Simulation summary

r²SCAN run on trigonal lithium strontium orthosilicate(10-12) slab [P3_121] finished: surface energy σ = 1.1 J m⁻²
r2SCAN+rVV10 run on Pt9Ge2As6 [Fm-3m], (311) surface (remark: perhaps lowered by a distortion) finished: surface energy σ = 1.2 J m⁻²